GeCl<sub>3</sub>(OH)<sub>3</sub>²⁻ ion in water solution, octahedral, singlet / ωB97M-V/SMD//B3LYP-D4 with no outer waters / HOMO energy -9.414 eV / lowest unoccupied molecular orbital (LUMO) energy (state may be diffuse) 0.436 eV / continuum solvation free energy ΔG<sub>solv</sub> -776.9 kJ/mol / dipole moment relative to the centre of mass 1.33 D
Rh (Fm-3m, no. 225), (7 -1 1) facet, unreconstructed, vicinal to (100) / r²SCAN+rVV10 on rescaled PBEsol geometries (remark: not checked against measurements) / surface energy σ 3.09 J m⁻²
decomposition of surface-bound SiCl<sub>2</sub>CH<sub>3</sub> to CH<sub>3</sub>* and SiCl<sub>2</sub>* on Ru/Si-terminated CsCl-type RuSi (110) / RPBE//rev-vdW-DF2 / activation energy (E<sub>a</sub>) relative to the adsorbed reactant state 1.21 eV
layered hexagonal (held flat) Al0.75Sc0.25N with Ca on 12.5% of the cation sites and compensating vacancies on 4.17% of the N sites, stress-free, one quasi-random Al30Sc12Ca6N46 cell / r2SCAN (remark: not checked against measurements; an electronic state is unsure) / a 3.493 Å / c-axis lattice parameter 4.330 Å
initially bare NiAl(110), after adsorbing 1.1 Br per nm², 0.92 nm² cell / r²SCAN+rVV10 / mean Bader charge before modification of surface Al bonded to 1 Br of the added atoms 1.51 e / Q<sub>Bader</sub> (mean, after modification) of surface Al bonded to 1 added Br 1.75 e / avg. Al-Ni back bond length, surface before modification, intact bonds, surface Al with 1 added Br 2.508 Å / d<sub>bb</sub>(Al–Ni), mean over intact back bonds, after modification, surface Al bonded to 1 added Br 2.507 Å
sublimation 1/2 In2(CH2SiMe3)4(OSiMe3)2(s) → InC11H31OSi3(g) (CH2SiMe3 has SMILES C[Si](C)(C)[CH2-]), molecular crystal, space group P-1, 2 formula units per primitive cell / r²SCAN-D4//rev-vdW-DF2 (remark: the same calculation in rev-vdW-DF2 missed its lab check on differences between like compounds) / sublimation energy excluding zero-point and thermal contributions 171.7 kJ/mol / latent heat of sublimation at 298 K, estimated by subtracting 2RT from the static energy 166.7 kJ/mol
reaction cyclo[CH2CH2CH2CH2CH2]* → cyclo[CH2CH2CH2CH2CH]* + H* on Si-terminated TiSi(210) (axes b < c < a) / RPBE//rev-vdW-DF2 (remark: the reactant is unbound in this method, so this means little) / activation energy (E<sub>a</sub>) relative to the adsorbed reactant state 1.31 eV
Pca21-phase HfO<sub>2</sub> with silicon on 6.25% of its cation sites and charge-uncompensated vacancies on 3.12% of its O sites, stress-free, one quasi-random Hf30Si2O62 cell, single domain, axis 1 the long one and 3 along the polarization as counted from fluorite / HSE06 (remark: not checked against measurements) / stiffness coefficient C44 93 GPa / stiffness coefficient C55 67 GPa / stiffness coefficient C66 110 GPa